Computed values

Calculations on In2Al2SbAs3 (space group P-4m2, no. 115) with BEEF-vdW yield a lowest optical phonon frequency at Γ (imaginary shown as negative) of 34.00 cm-1.